LiScRhPt in F-43m; r2SCAN meta-GGA; bulk modulus: 132 GPa
Hf2Mn4Al3 in P-3m1, trigonal, spins ferromagnetic; PBEsol+SOC; net magnetic moment: 0.33 μB per atom
In3GaP4O16 in C2, monoclinic; PET-OMat-S (machine-learned potential); lowest optical phonon at the zone centre (negative if imaginary): 98.77 cm⁻¹
Hf2ZrNbO8 in C2/m, monoclinic; SevenNet-l3i5 (machine-learned potential); lowest optical phonon at the zone centre (negative if imaginary): 67.14 cm⁻¹
CrPd2PtNi4 in P4/mmm, tetragonal; DFT-LDA (remark: not the ground state); net magnetic moment: 0.13 μB per atom
HfPtS4 in C2/m, monoclinic; RPA@r2SCAN; formation energy: -1.08 eV per atom
NpF3 in P63/mmc; r2SCAN meta-GGA; net magnetic moment: 1.00 μB per atom
SrPd6Bi in Cmmm; GGA-PBEsol; volume: 17.2 Å³ per atom
ordered Ta0.25Nb0.75P2 in P1, triclinic; r2SCAN meta-GGA; volume: 16.0 Å³ per atom
Ti3Al in Pm-3n, on the lattice of V3Al; HSE06 hybrid DFT; density of states within about 0.2 eV of the Fermi level: 0.819 states/eV per atom
Co4P4Se3S in R3, rhombohedral, +2% biaxial strain in the (11-20) plane; PET-OMAD-S (machine-learned potential); energy relative to the unstrained cell: 10.75 meV/atom; mean in-plane stress, positive in tension: 6.109 GPa
double perovskite Sr2AlTaO6 in Fm-3m, cubic; HSE06 hybrid DFT; onset of strong absorption (10 per μm): 5.500 eV; reflectance at 589 nm: 11.62 %; refractive index at 589 nm: 2.035; extinction coefficient at 589 nm: 0.000; refractive index at 193 nm: 2.355; extinction coefficient at 193 nm: 1.664